Relaxed structures from a DFT study of Be on Al's site next to O on As's site in AlAs (F-43m)

They can include metastable forms, forms that only their symmetry keeps from distorting, and reference structures, such as a clean host or a free molecule. Many lattices were held, and may come from another functional. Learned potentials proposed many of the starting structures, and made any amorphous part.

A supercell with the defect (31 Al, 31 As, 1 Be and 1 O atoms), relaxed in r2SCAN:
64
Lattice="0 0 11.3573 0 11.3574 0 -11.3574 0 0" pbc="T T T"
Al -0.043 0.062 0
Al -5.617 5.633 0.002
Al -8.501 8.533 -0.001
Al -5.532 0.143 0.352
As -1.459 4.227 1.321
As -9.927 1.424 1.415
As -6.979 4.14 1.43
As -9.923 7.113 1.437
As -4.259 7.112 1.416
As -1.542 10.059 1.423
As -7.089 9.948 1.461
O -4.611 1.065 1.774
Al -3.186 0.143 2.697
Al -5.532 2.487 2.696
Al -0.043 2.839 2.777
Al -8.477 5.608 2.828
Al -2.843 5.638 2.779
Al -0.069 8.558 2.826
Al -5.702 8.484 2.863
Al -8.554 11.335 2.862
As -1.542 1.416 4.138
As -4.264 4.139 4.139
As -7.089 1.378 4.248
As -9.956 4.229 4.231
As -1.451 7.083 4.232
As -4.302 9.949 4.248
As -7.111 7.058 4.273
As -9.98 9.925 4.272
Al -0.069 0.014 5.639
Al -5.664 5.61 5.639
Al -8.501 2.84 5.663
Al -2.835 2.843 5.656
Al -11.352 5.684 5.65
Al -8.53 8.506 5.69
Al -2.842 8.533 5.664
Al -5.702 11.334 5.713
As -9.924 1.403 7.084
As -4.259 1.423 7.085
As -7.069 4.23 7.114
As -1.412 4.268 7.072
As -9.944 7.093 7.104
As -4.274 7.111 7.086
As -7.111 9.924 7.139
As -1.451 9.965 7.114
Al -11.339 2.846 8.502
Al -8.487 5.685 8.511
Al -2.835 5.691 8.506
Al -11.352 8.546 8.512
Al -8.477 0.011 8.588
Al -2.843 0.061 8.559
Al -5.617 2.837 8.563
Al -5.664 8.558 8.587
As -9.911 4.27 9.927
As -1.412 7.125 9.929
As -1.46 1.519 9.97
As -4.158 4.218 9.979
As -7.069 7.082 9.967
As -9.956 9.966 9.967
As -6.979 1.409 10.057
As -4.264 10.058 10.058
Be -2.473 3.197 11
Al -8.491 2.844 11.352
Al -11.339 5.695 11.351
Al -2.835 8.541 11.354

A supercell with the defect (31 Al, 31 As, 1 Be and 1 O atoms), relaxed in HSE06:
64
Lattice="0 0 11.3573 0 11.3574 0 -11.3574 0 0" pbc="T T T"
Al -0.044 0.063 0
Al -5.616 5.632 0.002
Al -8.501 8.533 -0.001
Al -5.532 0.143 0.357
As -1.459 4.228 1.317
As -9.927 1.425 1.414
As -6.978 4.138 1.431
As -9.923 7.114 1.437
As -4.26 7.113 1.416
As -1.544 10.061 1.424
As -7.09 9.948 1.462
O -4.61 1.066 1.775
Al -3.19 0.142 2.698
Al -5.532 2.484 2.698
Al -0.044 2.839 2.776
Al -8.476 5.607 2.827
Al -2.843 5.637 2.777
Al -0.07 8.558 2.825
Al -5.703 8.482 2.864
Al -8.556 11.334 2.863
As -1.543 1.416 4.137
As -4.265 4.138 4.138
As -7.09 1.377 4.249
As -9.956 4.229 4.23
As -1.452 7.082 4.23
As -4.304 9.947 4.249
As -7.112 7.056 4.274
As -9.982 9.924 4.272
Al -0.07 0.014 5.639
Al -5.663 5.609 5.639
Al -11.351 5.685 5.649
Al -8.502 2.84 5.664
Al -2.834 2.844 5.656
Al -8.531 8.506 5.69
Al -2.841 8.532 5.664
Al -5.704 11.333 5.714
As -9.923 1.402 7.083
As -4.26 1.423 7.084
As -7.068 4.229 7.115
As -1.411 4.269 7.072
As -9.944 7.093 7.104
As -4.274 7.111 7.085
As -7.112 9.923 7.141
As -1.452 9.966 7.115
Al -11.338 2.846 8.5
Al -8.487 5.686 8.511
Al -2.834 5.692 8.505
Al -11.352 8.547 8.512
Al -8.476 0.012 8.59
Al -2.844 0.062 8.56
Al -5.616 2.837 8.565
Al -5.663 8.558 8.588
As -9.911 4.271 9.926
As -1.411 7.125 9.928
As -1.459 1.522 9.969
As -4.153 4.218 9.979
As -7.068 7.081 9.967
As -9.956 9.966 9.968
As -6.978 1.408 10.059
As -4.266 10.06 10.06
Be -2.469 3.2 10.996
Al -8.49 2.845 11.352
Al -11.338 5.696 11.351
Al -2.835 8.541 11.353

A supercell with the defect (31 Al, 31 As, 1 Be and 1 O atoms), relaxed in PBEsol:
64
Lattice="0 0 11.3573 0 11.3574 0 -11.3574 0 0" pbc="T T T"
Al -0.044 0.065 0.001
Al -5.614 5.632 0.004
Al -5.528 0.147 0.356
As -1.466 4.223 1.317
As -9.923 1.427 1.413
As -6.975 4.139 1.435
As -9.922 7.114 1.439
As -4.259 7.117 1.416
As -1.545 10.065 1.426
As -7.089 9.95 1.46
O -4.603 1.073 1.766
Al -3.189 0.147 2.693
Al -5.528 2.483 2.692
Al -0.044 2.838 2.775
Al -8.476 5.605 2.827
Al -2.845 5.637 2.777
Al -0.073 8.558 2.824
Al -5.704 8.484 2.865
Al -8.557 11.334 2.863
As -1.545 1.413 4.132
As -4.27 4.137 4.134
As -7.089 1.38 4.247
As -9.958 4.227 4.23
As -1.453 7.08 4.23
As -4.301 9.949 4.247
As -7.113 7.055 4.276
As -9.984 9.923 4.274
Al -0.073 0.015 5.638
Al -5.661 5.607 5.638
Al -11.351 5.684 5.65
Al -8.5 2.842 5.663
Al -2.834 2.845 5.654
Al -8.532 8.506 5.691
Al -2.841 8.532 5.664
Al -5.704 11.332 5.713
As -9.922 1.4 7.082
As -4.259 1.423 7.08
As -7.066 4.228 7.117
As -1.411 4.268 7.073
As -9.946 7.092 7.105
As -4.276 7.111 7.085
As -7.113 9.921 7.141
As -1.453 9.966 7.117
Al -11.339 2.843 8.502
Al -8.485 5.686 8.51
Al -2.835 5.689 8.508
Al -11.351 8.548 8.513
Al -8.475 0.012 8.592
Al -2.845 0.062 8.56
Al -5.614 2.835 8.565
Al -5.661 8.559 8.59
As -9.913 4.272 9.925
As -1.411 7.124 9.929
As -1.466 1.522 9.974
As -4.153 4.211 9.986
As -7.066 7.08 9.969
As -9.958 9.967 9.97
As -6.974 1.404 10.058
As -4.27 10.063 10.06
Be -2.47 3.197 11
Al -8.488 2.848 11.349
Al -11.34 5.695 11.353
Al -8.5 8.533 11.355
Al -2.834 8.543 11.352

A supercell with the defect (31 Al, 31 As, 1 Be and 1 O atoms), relaxed in RPBE:
64
Lattice="0 0 11.3573 0 11.3574 0 -11.3574 0 0" pbc="T T T"
Al -0.043 0.063 0
Al -5.617 5.633 0.004
Al -11.344 5.69 -0.001
Al -5.526 0.149 0.344
As -1.471 4.217 1.32
As -9.923 1.426 1.413
As -6.977 4.142 1.436
As -9.924 7.113 1.439
As -4.26 7.117 1.416
As -1.54 10.061 1.425
As -7.087 9.951 1.455
O -4.584 1.091 1.749
Al -3.176 0.148 2.691
Al -5.526 2.495 2.691
Al -0.043 2.839 2.776
Al -8.477 5.607 2.826
Al -2.846 5.639 2.778
Al -0.071 8.558 2.823
Al -5.704 8.487 2.864
Al -8.554 11.335 2.862
As -1.54 1.414 4.136
As -4.269 4.141 4.137
As -7.087 1.385 4.245
As -9.958 4.229 4.231
As -1.452 7.08 4.231
As -4.295 9.951 4.246
As -7.113 7.057 4.274
As -9.982 9.924 4.273
Al -0.071 0.017 5.639
Al -5.661 5.609 5.639
Al -8.502 2.842 5.664
Al -2.834 2.845 5.655
Al -11.353 5.684 5.651
Al -8.531 8.507 5.69
Al -2.84 8.531 5.666
Al -5.704 11.333 5.71
As -9.924 1.4 7.084
As -4.26 1.423 7.08
As -7.067 4.228 7.117
As -1.413 4.267 7.076
As -9.946 7.092 7.105
As -4.276 7.109 7.088
As -7.113 9.922 7.14
As -1.452 9.966 7.117
Al -11.344 2.84 8.506
Al -8.487 5.686 8.511
Al -2.841 5.683 8.513
Al -11.353 8.546 8.513
Al -8.477 0.013 8.59
Al -2.846 0.061 8.558
Al -5.617 2.835 8.564
Al -5.661 8.558 8.588
As -9.914 4.27 9.927
As -1.413 7.121 9.929
As -1.471 1.519 9.98
As -4.155 4.203 9.994
As -7.067 7.079 9.968
As -9.958 9.966 9.968
As -6.977 1.404 10.055
As -4.269 10.06 10.056
Be -2.48 3.185 11.012
Al -8.489 2.847 11.349
Al -8.502 8.532 11.354
Al -2.834 8.541 11.351
